Computed values

## interstitial H near the HfSiO4/Si(001) interface, 7.9 Å inside the Si at interface 2, the lower (001) face against HfSiO4, bonds to 2 Si in the +1 charge state and to 1 Si in the -1 charge state
HSE06 results
remark: one site in one model; a metastable level; this method missed its lab check
+1/0 CTL with respect to the VBM of Si: 0.83 eV
E_CBM(Si) − ε(+1/0): 0.30 eV
ε(+1/0) − E_VBM, a-HfSiO4: 4.08 eV
(+1/0) charge transition level below the CBM of amorphous HfSiO4: 1.82 eV
0/-1 CTL with respect to the VBM of Si: 0.73 eV
E_CBM(Si) − ε(0/-1): 0.40 eV